* Mg2AlSi2 (Immm), +1.6% uniaxial strain along [010]: v2-sregTM density of states within about 0.2 eV of the Fermi energy 0.352 states/eV per atom
* PtTe (No. 166), sheared by +1.5% between the [11$\bar{2}$0] and [1$\bar{1}$00] axes: TASK density of states within about 0.2 eV of the Fermi energy 0.413 states/eV per atom, average Fermi velocity 8.857 10⁵ m/s
* Pb$_{4}$SiGe$_{3}$ (No. 25): r2SCAN density of states within about 0.2 eV of the Fermi energy 0.447 states/eV per atom
* Zr2TiWN4 (C2/m), -0.5% biaxial strain in the (100) plane: PBEsol density of states within about 0.2 eV of the Fermi energy 0.345 states/eV per atom, energy difference ΔE with respect to the unstrained lattice 0.790 meV atom⁻¹, mean in-plane stress σ$_{∥}$ (positive = tensile) -2.197 GPa
* Zr$_{2}$CoNi$_{3}$Ge$_{3}$ (No. 38), biaxially strained by +1% in the (001) plane: r2SCAN+SOC density of states within about 0.2 eV of the Fermi energy 0.650 states/eV per atom, energy difference ΔE with respect to the unstrained lattice 2.924 meV atom⁻¹, mean in-plane stress σ$_{∥}$ (positive = tensile) 3.304 GPa
* HfTi$_{3}$N$_{2}$ (No. 99), under uniaxial strain of +1.5% in the [001] direction: r2SCAN+SOC density of states within about 0.2 eV of the Fermi energy 0.452 states/eV per atom, energy difference ΔE with respect to the unstrained lattice 2.059 meV atom⁻¹, uniaxial stress σ (positive in tension) 3.230 GPa
* Si5C3 (P-4m2), at 6 GPa: r2SCAN (remark: doubtful) density of states within about 0.2 eV of the Fermi energy 0.231 states/eV per atom
* KHgCl$_{3}$ (No. 221): PBEsol density of states within about 0.2 eV of the Fermi energy 0.128 states/eV per atom, G$_{Hill}$ 9.59 GPa, Hill-averaged Young's modulus 26.32 GPa, elastic stiffness c11 54.95 GPa, elastic stiffness c12 24.02 GPa, elastic stiffness c44 6.89 GPa
* FePd$_{3}$ (No. 139): HSE06 density of states within about 0.2 eV of the Fermi energy 0.319 states/eV per atom, DOS spin polarization near E$_{F}$ -26.31 %, maximum atom-resolved spin moment 3.744 μ_B; vs experimental value: FePd3 (Cu3Au type, Pm-3m): ordered moment 2.73 μB (for Fe, 300 K, neutron diffraction and magnetization)
* YSc$_{2}$Pb$_{4}$ (No. 71): WC density of states within about 0.2 eV of the Fermi energy 0.578 states/eV per atom
* V$_{2}$CSb (No. 194), using the Ti$_{2}$CSb cell parameters: OFR2 density of states within about 0.2 eV of the Fermi energy 0.923 states/eV per atom
* YC (Fm-3m): HSE06 density of states within about 0.2 eV of the Fermi energy 0.672 states/eV per atom, average Fermi velocity 6.578 10⁵ m/s, energy difference ΔE with respect to the Cmcm phase 116.1 meV atom⁻¹